| Compound | Symmetry | Functional | Remark | Mixing enthalpy with respect to Pm Bi₂Sb₂Se₃Te₃ and Pm Bi₂Sb₂Se₃S₃ [meV/atom] |
|---|---|---|---|---|
| monoclinic Bi₂SSb₂Se₃Te₂ | Pm, No. 6 | revPBE+D3(BJ) | doubtful: it includes the strain energy of another functional's geometry | -16.39 |